Relaxed structures from a DFT study of the reaction IrCl* → Ir* + Cl* on Al/Ir-terminated IrAl(110) precovered with 3.9 I per nm²

They can include metastable forms and reference structures, such as a clean host or a free molecule. Learned potentials proposed many of the starting structures, and made any amorphous part.

A slab (Al32I4Ir32), relaxed in rev-vdW-DF2 with the first 32 atoms held:
68
Lattice="10.4141 0 0 -3.4714 9.8185 0 0 0 22.5" pbc="T T F"
Ir 0.868 1.227 6
Al 3.471 1.227 6
Ir 6.075 1.227 6
Al 8.678 1.227 6
Al 0 3.682 6
Ir 2.603 3.682 6
Al 5.207 3.682 6
Ir 7.81 3.682 6
Ir -0.868 6.136 6
Al 1.736 6.136 6
Ir 4.339 6.136 6
Al 6.943 6.136 6
Al -1.736 8.591 6
Ir 0.868 8.591 6
Al 3.471 8.591 6
Ir 6.075 8.591 6
Al 0 0 8.126
Ir 2.603 0 8.126
Al 5.207 0 8.126
Ir 7.81 0 8.126
Ir -0.868 2.455 8.126
Al 1.736 2.455 8.126
Ir 4.339 2.455 8.126
Al 6.943 2.455 8.126
Al -1.736 4.909 8.126
Ir 0.868 4.909 8.126
Al 3.471 4.909 8.126
Ir 6.075 4.909 8.126
Ir -2.603 7.364 8.126
Al 0 7.364 8.126
Ir 2.603 7.364 8.126
Al 5.207 7.364 8.126
Ir 0.865 1.232 10.216
Ir 6.066 1.234 10.218
Al -0.007 3.684 10.249
Ir 2.594 3.687 10.222
Al 5.197 3.689 10.249
Ir 7.801 3.687 10.218
Ir -0.868 6.141 10.222
Ir 4.332 6.143 10.222
Al -1.737 8.592 10.248
Ir 0.864 8.59 10.222
Al 3.467 8.597 10.248
Ir 6.069 8.591 10.216
Al 3.467 1.229 10.289
Al 8.67 1.233 10.29
Al 1.728 6.142 10.286
Al 6.939 6.14 10.288
Ir -0.881 2.538 12.322
Ir 4.38 2.502 12.322
Ir 0.782 4.886 12.322
Ir 6.043 4.854 12.321
Ir -2.621 7.457 12.319
Ir 2.596 7.453 12.322
Ir -0.961 9.804 12.319
Ir 4.256 9.803 12.322
Al 5.111 0.061 12.428
Al 10.316 0.069 12.405
Al 1.793 2.414 12.422
Al 3.368 4.982 12.395
Al 8.589 4.979 12.427
Al 5.265 7.323 12.422
Al 6.986 2.424 12.456
Al 0.053 7.326 12.451
I 0.324 3.478 14.711
I 4.839 3.942 14.706
I -1.449 8.388 14.716
I 3.773 8.351 14.71
